r²SCAN+D4 gives NH3Cl2 (R3m, #160) a formation energy from the elements of -0.42 eV atom⁻¹.